At the r2SCAN meta-GGA level, nickel at the coincidence-lattice interface between the (111) face of Rh and the (001) face of TiN (one impurity atom per 1.00 nm², near-coincidence match of 16:11 surface cells, in-plane rotation 4.3°, misfit accommodated by straining TiN 2.4% and -0.8%) (remark: this method missed its lab check; an idealized interface, with no sites tried inside the TiN; the host has moments that may be an artifact) shows a Rice-Wang change in the work of separation per solute atom (negative if embrittling) (solute on the TiN fracture surface) of 2.13 eV and a change in the work of separation per area (solute on the TiN fracture surface) of 0.34 J/m².

According to r2SCAN meta-GGA, P substituting for Si at the coincidence interface of tetragonal MoSi2(110) with N-terminated TiN(111) (one solute atom per 0.71 nm², matched at 4:9 surface cells, rotated by 0.1°, TiN strained by 0.9% and 0.6%) (remark: this method missed its lab check; an idealized interface, with no sites tried inside the TiN; the fracture surfaces are metastable) has a Rice-Wang change in the work of separation per solute atom (negative if embrittling) (solute on the MoSi2 fracture surface) of -0.94 eV and a change in the work of separation per area (solute on the MoSi2 fracture surface) of -0.21 J/m².